- SnSb₂Te₄ (R3̄m): r2SCAN + spin-orbit coupling (remark: The undoped crystal's own electrons and holes change the coefficient by 10 μV/K or more up to 10¹⁸ per cm³ at 300 K, up to 10¹⁹ at 600 K and up to 10²⁰ at 900 K, and the second set's often at heavier doping and lower temperature too. Those values hang on the gap, and on giving electrons and holes the same relaxation time. r2SCAN usually makes a gap too narrow. HSE06 gives these bands a gap of 0.12 eV) S_undoped(300 K) with DOS scattering 15 uV/K, S_undoped(600 K) with DOS scattering 10 uV/K, S_undoped(900 K) with DOS scattering 10 uV/K
- La₃CuGeS₇ (P6₃): r2SCAN + spin-orbit coupling S_undoped(900 K) with DOS scattering -1024 uV/K